Calculated properties

Compound	Space group	System	Method	Remark	Result
non-crystalline In-Zn oxide of metal composition In:Zn = 5:1	-	Zn atom (bonded to 4 O; 2.75 Å from the defect) at an O vacancy holding one H (charge -1; as H on metal; the missing O was bonded to 3 In; nearest metals In at 1.7 Å, In at 2.0 Å, In at 2.3 Å, In at 2.9 Å and Zn at 3.4 Å)	r2SCAN	such values missed their lab check; a learned potential made the glass; the structure isn't a minimum in HSE06; it may ionize in a larger cell; metals trap two of the electrons, and in HSE06 such forms are almost never as stable as charge +1	quadrupole coupling C_Q of ⁶⁷Zn -18.1 MHz; field-gradient asymmetry η 0.79
O transport along the Σ7 symmetric tilt grain boundary of fcc Cu (boundary plane (321), tilt axis [-111])	-	-	PBEsol	the same calculation in r2SCAN missed its lab check	activation energy including any defect formation (along [-111]) 0.63 eV; activation energy including any defect formation (along [1-45]) 0.63 eV; activation energy in the easiest direction minus the bulk's 0.06 eV; activation energy in the easiest direction minus the bulk's, plus the segregation energy -0.90 eV
Si on Ga's site with added H near the interface of Si3N4 on the polar faces of GaN	-	5.9 Å into the GaN from interface 1, the Ga face, (0001), of GaN against Si3N4	HISS	one site in one model; shallow levels aren't counted; the passivant doesn't stay bonded at the defect	stable charge with the Fermi level at the VBM of GaN 2 e; stable charge with the Fermi level at the CBM of GaN 0.00 e
IrAl	Pm-3m	Pd migration by the vacancy mechanism, on Ir's site, paired with a vacancy of Ir	r2SCAN	not checked against measurements; the ideal crystal is unstable in this method	solute-vacancy binding energy (positive if they attract) -0.09 eV
4H-SiC	P63mc	Mg on Si's site next to interstitial F, 4H polytype, charge 0, spin 1/2, on the quasi-cubic site of Si, about Cs symmetry, nucleus: Si with 4 C at 1.86 to 1.93 Å and 1 Mg at 2.64 Å, 1.86 Å from the atom with the most spin	HSE06	the isotropic part lacks core polarization	isotropic ²⁹Si hyperfine coupling a 28.4 MHz; axial ²⁹Si hyperfine coupling b (A∥ = a + 2b) -1.24 MHz
monoclinic HfO2	P2_1/c	substitutional sulfur on the oxygen site adjacent to substitutional strontium on the hafnium site, charge -1, spin 1/2, on the O site with 3 Hf at a mean 2.08 Å, about C1 symmetry, nucleus: O with 3 Hf at 2.07 to 2.20 Å and 1 Sr at 2.42 Å, 3.02 Å from the atom with the most spin	HSE06	this charge is never the stable one	net p spin on the atom (in its PAW sphere) 0.019 electrons
hydroxylated wurtzite ZnO(0001), with 5.6 bridging OH per nm²	-	Si atom (in C4H13N2Si; bonded to H and 2 N, and to O of the surface) of the adsorbed product of the step O-H* + SiH(NMe2)3 → O-SiH(NMe2)2* + HNMe2, coverage 0.92 per nm²	r²SCAN ΔSCF on r²SCAN+rVV10 geometries	not checked against measurements; the slab has an unscreened polarization field; the product may have lower forms	core-level Si 2p3/2 binding-energy shift (relative to Si bonded to H and 3 N in gaseous SiH(NMe2)3) -1.53 eV; initial-state part of the Si 2p3/2 shift (relative to Si bonded to H and 3 N in gaseous SiH(NMe2)3) -0.51 eV; final-state (screening) part of the Si 2p3/2 shift (relative to Si bonded to H and 3 N in gaseous SiH(NMe2)3) -1.02 eV
elementary step Si3H8* ⟶ SiH3SiH2* + SiH3* on NbSi2(10-12) (Si termination) precovered with 7.8 CH3O/nm²	-	1.53 nm² cell	harmonic transition-state theory on RPBE//rev-vdW-DF2	the surface itself rearranges; only an estimate, as no saddle converged	log10 of the reaction probability per collision from the gas (300 °C, if the layer doesn't block it) -29.8
amorphous In-Ga-Zn oxide (In:Ga:Zn = 1:3:2)	-	O atom (neighbours Ga at 1.83 Å (which has 4 O), Zn at 1.97 Å (4 O), In at 2.08 Å (4 O)), defect-free, quenched sample 7, 1 eV broadening, energy scale calibrated to ZnO's measured peak	r²SCAN with a full core hole	such values missed their lab check; a learned potential made the glass	onset of the O K-edge absorption (where the cross-section reaches 0.25 Mb) 532.15 eV; centroid of the O K-edge absorption (over 528 to 548 eV) 538.40 eV; peak energy of the O K-edge absorption (1st of 3 peaks) 533.7 eV; peak energy of the O K-edge absorption (2nd of 3 peaks) 536.6 eV; peak energy of the O K-edge absorption (3rd of 3 peaks) 545.3 eV
monoclinic ZrO2	P21/c	C on O's site next to N on O's site, charge +1, at a 3-fold site of O, C1 symmetry, atom: the defect's C, with 1 N and 4 Zr as neighbours	r2SCAN	-	on-site force constant (stiffest axis, with all other atoms held) 59.0 eV/Å²; on-site force constant (middle axis, with all other atoms held) 9.88 eV/Å²; on-site force constant (softest axis, with all other atoms held) 8.29 eV/Å²
non-crystalline In-Ga oxide of metal composition In:Ga = 2:1	-	O atom (neighbours In at 2.06 Å (which has 6 O), In at 2.09 Å (5 O), In at 2.12 Å (6 O), In at 2.36 Å (6 O)), defect-free, quenched sample 4, 1 eV broadening, energy scale calibrated to ZnO's measured peak	LAK with a full core hole on r²SCAN geometries	such values missed their lab check; a learned potential made the glass	onset of the O K-edge absorption (where the cross-section reaches 0.25 Mb) 531.68 eV; centroid of the O K-edge absorption (over 528 to 548 eV) 538.63 eV; peak energy of the O K-edge absorption (1st of 4 peaks) 533.3 eV; peak energy of the O K-edge absorption (2nd of 4 peaks) 536.6 eV; peak energy of the O K-edge absorption (3rd of 4 peaks) 539.7 eV; peak energy of the O K-edge absorption (4th of 4 peaks) 545.3 eV
trigonal YOF	-	substitutional gold on the yttrium site, in the growth that favours it most, with chemical potentials relative to the elements of 0 eV for Au and -8.27 eV for Y	r²SCAN with HSE06 band edges	an unsure finite-size correction; not checked against measurements	formation energy with Fermi level at valence band top (charge -4) 19.54 eV
β-Si3N4(0001) terminated with 6.0 NH2/nm² and 6.0 NH/nm²	-	etch step (*N)2SiF2 + HF(g) + HF(g) → (*N)SiF3 + *NH + HF(g) (HF breaking the Si-N back bond, with a second HF as the proton's relay; once the site has reacted with 1 HF; the site also has a dative bond to *NH2), 1.50 nm² cell	r²SCAN+rVV10	not checked against measurements; a proton is already shared or passed in the adsorbed state	co-adsorption energy of both molecules before reaction (negative if bound) -1.71 eV
Al2SbAs	P-4m2	substitutional tungsten on the aluminum site, an ordered alloy	DD-RSH-CAM	-	distance from the W atom to its nearest neighbour, As (charge +1) 2.48 Å; displacement of the W atom from the lattice site (charge +1) 0.11 Å; distance from the W atom to its nearest neighbour, As (charge 0) 2.52 Å; displacement of the W atom from the lattice site (charge 0) 0.25 Å
free-standing wurtzite (P6_3mc) AlN(0001) slab with 7 cation layers	-	2×2 cell, with 3 × (OH⁻ added on the positive face and H⁺ added on the negative face), doped with 1 La for Al per 33 Å² cell, dopants in the outermost cation layer at the polarization's positive face	LDA on r²SCAN+rVV10 geometries	not checked against measurements; includes a lasting rearrangement of the host; sensitive to the arrangement of H	change on doping in the vacuum-level step (polarization's positive face minus polarization's negative face) -0.68 eV
amorphous SiO2 terminated with 2.1 OSiMe3 and 2.1 OH per nm²	-	F atom (bonded to Hf; one of 4 alike) of intact adsorbed HfF4, coverage 0.69 per nm²	HSE06 ΔSCF on r²SCAN+rVV10 geometries	not checked against measurements; one small patch, and a learned potential made the glass; the surface is metastable, as it has a lower form	core-level F 1s binding-energy shift (relative to F bonded to Hf in gaseous HfF4) -3.06 eV
PtAl	P213	free-standing 3.9 nm thick (100) film, 32 atomic layers, both faces Al/Pt-terminated and cut 0.92 Å above the next Al/Pt layer	r2SCAN	-	relaxed interlayer spacing (layers 1 and 2 from the top) 0.731 Å; relaxed interlayer spacing (layers 2 and 3 from the top) 1.617 Å; relaxed interlayer spacing (layers 3 and 4 from the top) 0.859 Å
splitting of adsorbed HfBr3 into adsorbed HfBr2 and one bromine adatom on the silicon-terminated (210) face of HfSi (axis lengths b < c < a)	-	-	rev-vdW-DF2	this method puts whole depositions too far uphill	reaction energy (each species adsorbed separately) 0.52 eV
aqueous cleavage of the Si-N bond of Si(OSi(OH)3)(OH)2-NHSiH3 (a cluster model of nitride with silica on it) by H2F3⁻	-	3 further explicit waters, etchant at 1 mol/L, associative path	ωB97M-V/SMD//B3LYP-D4	this method missed its lab check; ωB97M-V's Si-N barriers are far below those from measured etch rates	gas-phase electronic part of the Gibbs energy barrier at 25 °C -120.6 kJ/mol; continuum solvation part of the Gibbs energy barrier at 25 °C 61.1 kJ/mol; zero-point part of the Gibbs energy barrier at 25 °C 26.2 kJ/mol; thermal enthalpy part of the Gibbs energy barrier at 25 °C -7.5 kJ/mol; entropic (-TΔS) part of the Gibbs energy barrier at 25 °C 74.7 kJ/mol
diffusion of the pair of substitutional Al and a vacancy on Si sites along the (011) twin boundary in MnP-type NiSi	-	-	r2SCAN	not checked against measurements	migration barrier (along [100]) 1.40 eV; migration barrier (along [01-1]) 1.40 eV; migration barrier in the easiest direction minus the bulk's -0.04 eV; migration barrier in the easiest direction minus the bulk's, plus the segregation energy -0.32 eV
first transition state in the aqueous oxidation of the Si-H bond of Si(OH)3-H by ClO⁻	-	3 further explicit waters, etchant at 1 mol/L, multistep oxidation; at this point: Si-O forms	ωB97M-V/SMD//B3LYP-D4	-	Si-H Wiberg bond order (bond to the leaving group) 0.81; intrinsic atomic orbital charge on the central Si 1.64 e; intrinsic atomic orbital charge on the leaving H -0.25 e; Si-O Wiberg bond order (forming bond) 0.24
zinc-blende ZnSe	F-43m	substitutional lead on the zinc site	r2SCAN	-	Bader charge of the Pb atom (defect charge +2) 1.03 e; Bader charge of the Pb atom (defect charge +1) 0.94 e; Bader charge of the Pb atom (defect charge 0) 0.88 e
surface reaction SiFI3(a) → SiI3(a) + F(a) on the Si termination of hexagonal MoSi2(10-11)	-	-	rev-vdW-DF2	-	F-Si distance in the transition state (breaking bond) 1.76 Å; magnitude of the transition state's imaginary frequency (rigid slab) 55 cm-1; net Bader charge on the adsorbate in the transition state -0.40 e; zero-point correction to the forward barrier -0.04 eV
wurtzite GaN	-	substitutional manganese on the gallium site adjacent to substitutional scandium on the gallium site, charge -1, spin 5/2, about Cs symmetry, nucleus: Ga with 4 N at 1.90 to 1.96 Å, 3.18 Å from the atom with the most spin, mean of 2 alike	HSE06	the isotropic part lacks core polarization	isotropic ⁶⁹Ga hyperfine coupling a 8.17 MHz; axial ⁶⁹Ga hyperfine coupling b (A∥ = a + 2b) 0.55 MHz
Mo3Al	Pm-3n	P trapped at a vacancy of Al, P next to 12 Mo, including the vacancy's formation, P taken from PH3 with release of H2, removed Al referred to the pure element	r2SCAN	not checked against measurements	solution energy (without zero-point energy) 0.20 eV; solution energy (with zero-point energy) 0.00 eV
A-type La2O3	-	substitutional carbon on the oxygen site, charge 0, spin 1, on the O site with 6 La at a mean 2.73 Å, about C2h symmetry, nucleus: C with 6 La at 2.79 to 2.80 Å and 6 O at 3.13 to 3.20 Å, part of the defect and with the most spin	r²SCAN on HSE06 geometries	-	net spin on the atom (in its Voronoi cell) 1.600 electrons
a-Ga2O3	-	O atom (bonded to 3 Ga; 3.29 Å from the defect) at interstitial H (charge -1; as H on metal; nearest metals Ga at 1.6 Å, Ga at 1.9 Å, Ga at 2.9 Å, Ga at 3.0 Å and Ga at 3.4 Å)	r2SCAN	not checked against measurements; a learned potential made the glass; usually not the lowest form at this charge; includes a lasting rearrangement of the glass; without the cell's charged background, about 0.2 eV higher per unit of positive charge; with the core hole its sign may differ	initial-state O 1s binding-energy shift (relative to its element's mean in the defect-free film) -0.80 eV; initial-state O 1s binding-energy shift (relative to the same atom without the defect) -0.07 eV
the gas-phase dissociation B(NH2)(NHtBu)2⁺ → B(NH2)(NHtBu) + NHtBu⁺ (rearranged)	-	-	ωB97M-V//ωB97X-D3(BJ)	not checked against measurements	dissociation energy at 0 K 2.22 eV
clean monoclinic ZrO2(-111) surface	-	reaction Zr(CF3COO)4* + 4 H* (on O) → Zr vacancy holding 4 H + Zr(CF3COO)4(g) at a top Zr atom (originally bonded to 6 O), 1.33 nm² cell	rev-vdW-DF2//r²SCAN+rVV10	not checked against measurements; a state may be metastable	desorption energy of the etch product 5.58 eV
yttrium-doped HfO2 in the polar Pca2_1 phase, Y on 6.25% of cation sites with compensating V_O on 1.56% of O sites	-	(111) film at -3% biaxial strain, one quasi-random Hf30Y2O63 cell, uniform polarization reversal with the polar and spacer layers swapping roles	r²SCAN+rVV10	this method missed its lab check; real films switch at far lower fields	intrinsic coercive field from the path's steepest slope (forward) 8.8 MV/cm; intrinsic coercive field from the path's steepest slope (backward) 8.9 MV/cm
an O vacancy with added NH near the interface of amorphous Al2O3 on amorphous SiO2	-	0.6 Å into the amorphous Al2O3 from interface 1	HSE06	one site in one model	net spin moment (charge state +1) 1 μB; largest Hirshfeld spin of one atom, on N (charge state +1) 0.74 μB
non-crystalline In-Ga oxide of metal composition In:Ga = 1:2	-	O atom (neighbours Ga at 1.87 Å (which has 4 O), Ga at 1.89 Å (3 O), Ga at 1.92 Å (5 O); 3.05 Å from the defect) at an O vacancy with one H 2.5 Å away (charge 0; as H on metal; the missing O was bonded to 1 In and 3 Ga; the metals nearest to the vacant site are Ga at 1.8 Å, Ga at 2.0 Å, Ga at 2.3 Å, In at 2.6 Å and Ga at 3.2 Å)	r2SCAN	not checked against measurements; a learned potential made the glass; this form is never the stable one in HSE06	isotropic ¹⁷O hyperfine coupling -41.8 MHz; principal ¹⁷O hyperfine value (smallest in size) -33.3 MHz; principal ¹⁷O hyperfine value (middle in size) -33.6 MHz; principal ¹⁷O hyperfine value (largest in size) -58.6 MHz